Calculated properties

RPBE//rev-vdW-DF2 predicts that OH adsorbed on a (111) iridium surface already carrying 3.1 acetylacetonate groups per square nanometer (1.61 nm² cell, acac: acetylacetonate) (remark: the same calculation in rev-vdW-DF2 missed its lab check on clean surfaces; the layer rearranges into a lower form than its reference; an adsorbed state may be short-lived; the layer has a lower arrangement that the search missed; the search may have missed a lower arrangement of the layer) has a formation energy (against H2O(g) and H2(g)) of 0.88 eV.